First-principles data

Q: What does RPBE on rescaled r²SCAN geometries give for a suspended 1.07 nm diameter [111]-oriented nanowire of NiAl (Pm-3m) (longitudinal transport at 300 K, one 38-atom Al19Ni19 unit per period) (remark: not checked against measurements)?
A: The ballistic conductance is 10.4 G₀, the area-normalized ballistic conductance is 0.868 ×10¹⁵ S/m², the ballistic conductance per area normalized to the bulk value is 0.829 and the conductivity ratio σ/σ_bulk assuming equal, constant relaxation times is 0.665.

Q: What does HSE06 ΔSCF on r²SCAN geometries give for a Zn atom (neighbours O at 1.93, 1.98 and 2.02 Å; H at 1.66 Å; nearest metal Ga at 2.89 Å; 1.66 Å from the defect) at interstitial H (charge -1; as H on metal; nearest metals Zn at 1.7 Å, Zn at 1.7 Å, Ga at 2.2 Å, In at 2.8 Å and In at 3.0 Å) in amorphous InGaZnO4 (remark: not checked against measurements; a learned potential made the glass; usually not the lowest form at this charge; without the cell's charged background, about 0.2 eV higher per unit of positive charge)?
A: The ΔBE(Zn 2p) relative to the Zn mean in the defect-free film is 0.13 eV.

Q: What does rev-vdW-DF2 give for AlCpCl2 adsorbed on Al/Rh-terminated RhAl(110)?
A: The Al-C bond length of the adsorbed species is 2.16 Å and the longest Al-Cl bond length in the adsorbate is 2.26 Å.

Q: What does HSE06-D3(BJ)//r²SCAN+rVV10 give for the etch step CCl4(g) → CCl3 (near the surface, with no covalent bond to it) + Cl (on 1 Hf), where the CCl3 is held as a cation (CCl4 breaking its C-Cl bond) on bare a-HfO2 (1.19 nm² surface cell) (remark: not checked against measurements; one patch of a glass that a learned potential made)?
A: The activation barrier relative to the adsorbed state is 0.72 eV, the TS energy relative to separated reactants is -0.25 eV, the activation energy of the reverse reaction is 0.07 eV and the Ea,overall (largest rise from any state to a later one) is 0.72 eV.

Task: estimate the transition-state theory on rev-vdW-DF2//r²SCAN+rVV10 result for the reaction MoCl5 → MoCl4* + Cl* at a full inhibitor layer of butylphosphonic acid (bound by BuPO3H2 + OH* → PC4H10O3* + H2O; 5.4 per nm²) on amorphous Al2O3 with 7.2 OH per nm² (1.11 nm² cell, gas at 10 Pa) (remark: not checked against measurements; from a constrained structure, not a true saddle; one patch of a glass that a learned potential made; the final products' energy is unknown; the reference layer relaxed to a lower form; the slab has a lower form; with estimated vibrations).
Answer: log10 of the net rate per site in s⁻¹ at 250 °C, ignoring competing reactions -92.5, log10 of the net rate per site in s⁻¹ at 400 °C, ignoring competing reactions -72.4 and log10 of the net rate per site in s⁻¹ at 550 °C, ignoring competing reactions -59.7

Task: estimate the harmonic transition-state theory on r²SCAN+rVV10//rev-vdW-DF2 result for SiBr2Cl* → SiBr2* + Cl* on the Si-terminated Mo5Si3(110) surface (remark: the same calculation in rev-vdW-DF2 missed its lab check on barriers; further bonds break past the saddle).
Answer: log₁₀ of the forward rate constant kf (s⁻¹) at 200 °C 8.3, log₁₀ of the forward rate constant kf (s⁻¹) at 300 °C 9.1, log₁₀ of the forward rate constant kf (s⁻¹) at 400 °C 9.6 and lg(k_rev/s⁻¹) at 300 °C, site-normalised, unit coverages 0.9

Task: estimate the r²SCAN+rVV10 result for the reaction Si-Si + HF → Si-F + H-Si of one molecule with one Si-Si bond in silicon-rich amorphous SiN:H containing 13 at.% hydrogen (modeled as Si52N56H16) (single reaction site chosen for low ETS, 2.6 Å bond, first shell of attacked Si: 2 N and 2 Si, of leaving Si: 1 N and 3 Si, θ at the leaving atom = 109°, 112° and 126° relative to the bond) (remark: this method missed its lab check on reaction energies; the glass is a bond-switching model).
Answer: energy change on reaction, starting from the free gas and the gas-free glass (negative when favoured) -1.62 eV

Q: What does r²SCAN+rVV10 give for the band of the Mo-N stretch of N bonded to two C and Mo (mixed with the rock of CH3 bonded to C; skeletal bend at Mo bonded to three N and O; one mode per cell) at the reacting site after the step O-H* + Mo(NtBu)2(NMe2)2 → O-Mo(NtBu)2(NMe2)* + HNMe2 on α-cristobalite SiO2(101) slab bearing 4.9 single silanols (≡Si-OH) per square nanometer of surface (cell area 1.6 nm²) (remark: such values missed their lab check in r2SCAN+rVV10; the product may have lower forms)?
A: The harmonic vibrational frequency is 591 cm-1 and the ν̃_harm with H replaced by ²H is 534 cm-1.